Formula & Case & Method & Remark & Result \\
\hline
amorphous Al$_{2}$O$_{3}$ with 7.2 OH per 100 Å² of surface & reaction O-[C3H9Si]* + ZnEt2 → O-ZnEt* + [C3H9Si]Et (ZnEt2 = diethylzinc) at a full inhibitor layer of (dimethylamino)trimethylsilane (bound by SiMe3(NMe2) + H* → SiC3H9* + C2H7N; 2.7 per nm²), less one molecule per cell,, 10 Pa gas pressure, 1.11 nm² cell & transition-state theory on r2SCAN+rVV10 & not checked against measurements; one patch of a glass that a learned potential made; the slab has a lower form; with estimated vibrations & log10 of net reaction events per site per second at 150 °C, disregarding competing reactions -16.0; log10 of net reaction events per site per second at 250 °C, disregarding competing reactions -13.0; log10 of net reaction events per site per second at 350 °C, disregarding competing reactions -11.1 \\
amorphous SiO$_{2}$ with 4.1 OH per 100 Å² of surface & (1,3-cyclohexadiene)(methylcyclopentadienyl)iridium adsorbed on a full inhibitor layer of (dimethylamino)trimethylsilane (bound by SiMe3(NMe2) + H* → SiC3H9* + C2H7N; 2.8 per nm²), simulation cell cross-section 1.45 nm² & HSE06-D3(BJ)//r2SCAN+rVV10 & not checked against measurements; one patch of a glass that a learned potential made; the slab has a lower form & adsorption energy for molecular (undissociated) adsorption, negative if favorable -0.68 eV \\
bare TiN(100) slab & reaction Mo(CO)6 → MoC6O6* (in which its C bonds to the surface's N), simulation cell cross-section 1.16 nm² & r2SCAN+rVV10 & this method missed its lab check on barriers & energy barrier with respect to the adsorbed state 0.76 eV; E$_{TS}$ − E(separated reactants) -0.90 eV \\
bare (111) face of copper & (1-ethyl-1,4-cyclohexadiene)(ethylbenzene)ruthenium adsorbed on a full inhibitor layer of butanethiol (bound by BuSH → C4H9S* + ½ H2; 6.1 per nm²), 10 Pa gas pressure, 1.48 nm² cell & transition-state theory on optB88-vdW//r2SCAN+rVV10 & not checked against measurements; with estimated vibrations & log₁₀ of the equilibrium fractional surface coverage of the undissociated molecule at 250 °C, reactions excluded -7.8 \\
Si$_{0.5}$Ge$_{0.5}$(100)(2×1) at 1 ML H coverage (one H on each dimer atom) & reaction Si-H* + MoCl5 → Si-Cl* + MoHCl4, simulation cell cross-section 1.22 nm² & r2SCAN+rVV10 & one random arrangement of the alloy & Si–Cl bond length of the newly formed bond in the product 2.08 angstrom \\
distorted cubic TaN(100), bare & reaction MoO2Br2 → MoO2Br* + Br*, 10 Pa gas pressure, 1.54 nm² cell & transition-state theory on rev-vdW-DF2//r2SCAN+rVV10 & this method missed its lab check on sticking probabilities; a structure isn't fully relaxed; its electronic state is in doubt; other bonds change too; the ideal slab's distortion is peculiar to this cell & Arrhenius parameter E$_{a}$ for the rate constant from the adsorbed state at 250 °C 0.48 eV; log10(k/s⁻¹) from the adsorbed state at 250 °C 8.2; log10(k_−1/s⁻¹) for the reverse step at 250 °C 11.0; log10 of the forward rate per site in s⁻¹ at 250 °C, ignoring the reverse reaction 4.1 \\
bare (110) face of tungsten & reaction Ru(tmm)(CO)3 → Ru(tmm)(CO)2* + CO* (Ru(tmm)(CO)3 = tricarbonyl(trimethylenemethane)ruthenium) at a full inhibitor layer of aniline (bound by aniline → C6H6N* + ½ H2; 2.7 per nm²), simulation cell cross-section 1.48 nm² & r2SCAN+rVV10 & not checked against measurements & E$_{TS}$ − E(separated reactants) -0.38 eV; energy barrier with respect to the adsorbed state 0.34 eV; change in transition-state energy on inhibition, inhibited minus uninhibited, most favourable site on each surface 5.35 eV; final-state energy with products adsorbed, relative to reactants at infinite separation -1.31 eV \\
bare (0001) face of ruthenium & reaction C6H18NSi2* + H2 → SiMe3(NHSiMe3) + H* at a full inhibitor layer of hexamethyldisilazane (bound by SiMe3(NHSiMe3) → Si2C6H18N* + ½ H2; 1.9 per nm²), 10 Pa gas pressure, 1.57 nm² cell & transition-state theory on r2SCAN+rVV10 & this method missed its lab check on layers' densities and losses; a barrierless path may exist; a higher saddle may lie on the way & log10(k_−1/s⁻¹) for the reverse step at 250 °C 7.6; log10 of the reaction probability per surface collision at 250 °C -3.3 \\
amorphous HfO2 with 6.7 OH per nm² & reaction O-H* + Hf(OiPr)4 → O-Hf(OiPr)3* + iPrOH (Hf(OiPr)4 = tetraisopropoxohafnium) at a full inhibitor layer of aniline (bound by aniline + OH* → C6H6N* + H2O; 4.2 per nm²), 1.19 nm² cell & optB88-vdW//r2SCAN+rVV10 & not checked against measurements; a surface atom is drawn up, over an unknown barrier; an unconfirmed saddle; crowded by its periodic images; one patch of a glass that a learned potential made & energy barrier with respect to the adsorbed state 1.56 eV \\
bare (111) face of iridium & reaction MoO2Cl2 → MoO2Cl* + Cl* at a full inhibitor layer of butanethiol (bound by BuSH → C4H9S* + ½ H2; 5.7 per nm²), less one molecule per cell,, simulation cell cross-section 1.59 nm² & r2SCAN+rVV10 & not checked against measurements & final-state energy with products adsorbed, relative to reactants at infinite separation -1.99 eV \\
a-Si$_{3}$N$_{4}$ with 4.3 F/nm² and 4.3 NH/nm² & reaction N-H* + Ru(PhEt)(Et-chd) → N-Ru(Et-chd)(PhEt·H)* (Ru(PhEt)(Et-chd) = (1-ethyl-1,4-cyclohexadiene)(ethylbenzene)ruthenium), 10 Pa gas pressure, 1.16 nm² cell & transition-state theory on ωB97M-V//r2SCAN+rVV10 & r2SCAN+rVV10 missed its lab check on sticking probabilities; a higher saddle may lie on the way; a lower path may exist; crowded by its periodic images; its edge-sharing tetrahedra may be unusually reactive; one patch of a glass that a learned potential made; the product can fall back, so it assumes a further step that takes 1 s; the slab has a lower form; with estimated vibrations & log10 of net reaction events per site per second at 150 °C, disregarding competing reactions -20.9; log10 of net reaction events per site per second at 250 °C, disregarding competing reactions -17.1; log10 of net reaction events per site per second at 350 °C, disregarding competing reactions -15.6; log10 of net reaction events per site per second at 450 °C, disregarding competing reactions -15.6 \\
native oxide of Co metal (wurtzite CoO(0001) model, 5.7 bridging OH groups per nm²) & reaction RuCpEt(CO)2 → Ru(C5H5)(CO)2* + Et* (RuCpEt(CO)2 = dicarbonyl(cyclopentadienyl)(ethyl)ruthenium), 10 Pa gas pressure, 1.40 nm² cell & transition-state theory on rev-vdW-DF2//r2SCAN+rVV10 & this method missed its lab check on sticking probabilities; a lower path may exist; the saddle may be that of another motion; this method nearly closes the oxide's gap; with estimated vibrations & log10(k/s⁻¹) from the adsorbed state at 250 °C -2.1 \\